First-principles data

Hf2ZrTi3In2 (Fmmm) by PET-OMat-S (machine-learned potential) → volume 20.1 Å³/atom
Ca2PbBr6 (P-31m) by r2SCAN → volume 34.2 Å³/atom